Task: estimate the Meep, on r²SCAN+U with the gap of HSE06 result for SrNi4O8 (strontium nickel oxide) in R-3m, #166 (gap: HSE06, wavelength: 341, period: 93, width: 28, height: 140).
Answer: wire-grid extinction ratio at 341 nm 18.2 dB and wire-grid transmittance at 341 nm 72 %